Computed values

Compound, Symmetry, System, Functional, Remark, Result
trigonal Hf2Nb3WN6, "P3m1, #156", "v_Nb⁰ center (site 2 of 3), periodic cell with 48 atoms", r2SCAN+D3(BJ), -, D(E) averaged from about 0.4 eV below to about 0.4 eV above E_F 0.343 states/eV per atom
tetragonal ReNCl4, "I4, #79", "O_i⁰ center, relative to the pure elements, supercell of 24 atoms", LDA, doubtful: it includes the strain energy of another functional's geometry, ΔE_f -0.32 eV
(010)-oriented orthorhombic TiMo surface, "Cmmm, #65", film 11.6 angstroms in thickness, PET-OMat-S (machine-learned potential), -, specific surface energy 1.95 J/m2
(110)-oriented tetragonal TiPdZn2 surface, "P4/mmm, #123", film 6.4 angstroms in thickness, PBE, -, WF 4.40 eV
(001)-oriented orthorhombic TiPtSi surface, "Pnma, #62", film 14.8 angstroms in thickness, PBE, -, WF 4.22 eV
(001)-oriented MoPt2-type VNi2 surface, -, film 3.8 angstroms in thickness, r²SCAN, doubtful: it includes the strain energy of another functional's geometry, specific surface energy 3.00 J/m2
orthorhombic Sc2O3, "Pbcn, #60", -, PBE, -, average electron effective mass 1.47 mₑ
trigonal BeZnO2, "P3m1, #156", "v_O⁰ center (next to 3 Be and 1 Zn), relative to the pure elements, supercell of 36 atoms", PBE, -, ΔE_f 5.00 eV